Computed values

monoclinic ZrO2, Sr-Nb pair (SrZr–NbZr), charge 0, spin 1/2, about C1 symmetry, nucleus: Nb with 7 O at 1.83 to 2.30 Å, part of the defect, 3.92 Å from the atom with the most spin | HSE06 (remark: this charge is never the stable one) | Voronoi spin population of the atom 0.000 electrons
hydroxylated α-Al2O3(0001) (15.3 bridging OH/nm²), C atom (in a molecule with no bond to the surface; bonded to 4 C; C-C 1.51 to 1.54 Å) of intact adsorbed 2,2,6,6-tetramethyl-3,5-heptanedione (enol), at a coverage of 0.73/nm² | HSE06 ΔSCF on r2SCAN+rVV10 geometries (remark: not checked against measurements) | core-level C 1s binding-energy shift (relative to C bonded to 4 C in gaseous Hthd, 1.51, 1.53, 1.54 and 1.54 Å from its heavy neighbours) -0.29 eV
luzonite Ga3AlAs4 in P-43m, F on As's site, an ordered alloy | G₀W₀@r2SCAN + r2SCAN relaxation energies (remark: a charge may not be stable; not converged with the cell's size; not checked against measurements) | (0/2−) transition level above the valence band 1.57 eV
tetragonal Ta4N3 in I4/mmm, Ti on the Ta site (TiTa), rocksalt superstructure with ordered vacancies, minimum over the inequivalent sites | PBEsol on r2SCAN geometries (remark: not checked against measurements) | dissolution energy of Ti with elemental bulk Ti and Ta as reference states -1.40 eV
the reaction RhF6(g) + 3 Zn(C2H5)2(g) → Rh(s) + 3 ZnF2(g) + 3 C2H4(g) + 3 C2H6(g) | optB88-vdW//rev-vdW-DF2 (remark: this method missed its lab check, putting depositions too far uphill) | electronic energy change of the reaction, ΔE -8.05 eV | Gibbs free energy of reaction at 200 °C and 1 bar partial pressure of each gas -11.38 eV | Gibbs free energy of reaction at 300 °C and 1 bar partial pressure of each gas -12.04 eV | Gibbs free energy of reaction at 400 °C and 1 bar partial pressure of each gas -12.68 eV
a 6-atom In cluster on bare C54-TiSi2(001), lowest flat-lying form | r2SCAN+rVV10 (remark: the thin slab distorts; the surface is metastable, as it has a lower form) | shortest In-In distance in the cluster 2.92 Å | minimum distance to surface Si atoms 2.69 Å | net Bader charge of the cluster 0.08 e | net spin magnetization of the cluster by Hirshfeld partitioning 0.0 μB | adhesion energy relative to the free cluster frozen in its supported geometry (positive = bound) 9.64 eV
the reactant complex of the gas-phase abstraction SnCl2 + SiCl3 → SnCl + SiCl4, doublet | ωB97X-D3(BJ) | entropy minus the summed entropies of the isolated reactants, all at 1 bar and 298 K -160.4 J/(mol K) | length of the additional Sn-Si bond between the two reactants 2.58 Å | Mayer bond order of the extra tin–silicon bond connecting the two reactant fragments 0.82 | net charge of the first reactant fragment from Hirshfeld population analysis -0.04 e | sum of atomic spin populations over the first reactant 0.76
the gas-phase dissociation Hf(iPr)(NMe2)3 → Hf(NMe2)3 + iPr | ωB97M-V//ωB97X-D3(BJ) (remark: not checked against measurements) | BDE(0 K) 3.12 eV
bixbyite In2O3 in Ia-3, N on O's site next to Zn on In's site, charge +1, spin 1/2, on the In site with 6 O at a mean 2.19 Å, about C1 symmetry, nucleus: O with 4 In at 2.14 to 2.24 Å, 2.73 Å from the atom with the most spin | PBEsol on HSE06 geometries | isotropic ¹⁷O hyperfine constant A_iso -15.3 MHz | ¹⁷O anisotropic hfi parameter (A∥ − a)/2 -6.83 MHz | ¹⁷O quadrupole coupling constant 1.69 MHz | Voronoi spin population of the atom 0.041 electrons
an adlayer of acac on Ir(100), 1.86 nm² cell, acac: acetylacetonate | RPBE//rev-vdW-DF2 (remark: not checked against measurements; a forced packing, past saturation) | average formation energy ΔE_form per adsorbed species at 5.4 adsorbates/nm², with gaseous CH4, H2O and H2 as references 8.40 eV
clean Nb(110) single-crystal surface, ordered monolayer of the carboxylic acid C19H38O2 (R-COOH → RCOO* + ½ H2, R = octadecyl) | BEEF-vdW on rev-vdW-DF2 geometries (remark: not checked against measurements; a small difference, which magnifies errors; at one density or more, a carboxylate has bent over, and binds through its carbon too) | differential reaction energy per molecule from 3.72 to 4.34 molecules/nm² (negative = favorable) -3.8 eV | differential reaction energy per molecule from 4.34 to 5.21 molecules/nm² (negative = favorable) -0.2 eV
α-cristobalite SiO2(101) surface with 4.9 single silanol groups per nm², band of the Si-O stretch of O bonded to Ge and Si (mixed with the bend of OH bonded to Ge; Ge-O stretch of O bonded to Ge and Si; 2 modes per cell) at the reacting site before the step Ge-O-H* + HfCl4 → Ge-O-HfCl3* + HCl (earlier: GeCl4 binds at O-H and loses Cl as HCl, then H2O replaces the grafted group's Cl with OH, releasing HCl (three times)), 1.6 nm² surface cell | PBEsol | d_avg of the bonds involved in the stretching mode 1.613 Å